Crystal  Symmetry  System  Method  Result
CsNbMoO6  Cc, #9  nonmagnetic calculation  r2SCAN meta-GGA  average volume per atom 15.9 Å³/atom
BiBr2F  Immm, #71  -  an optimally tuned hybrid with spin-orbit coupling  calculated E_gap 3.39 eV
LuCo2Si2  I4/mmm, #139  -  r2SCAN meta-GGA  magnetization M 0.00 μB/atom
NaInGe2O6 pyroxene  -  -  r2SCAN meta-GGA  calculated minimum vertical gap between the valence and conduction bands 3.45 eV